Computed values

Au4Zn in I4/m, #87 / DFT (r2SCAN) / product of resistivity and electron mean free path along the least favourable axis: 9.25 ×10⁻¹⁶ Ω m²
Mg3Pt4Al7 in C2/m, #12 / DFT (r2SCAN) / product of resistivity and electron mean free path along the least favourable axis: 23.1 ×10⁻¹⁶ Ω m²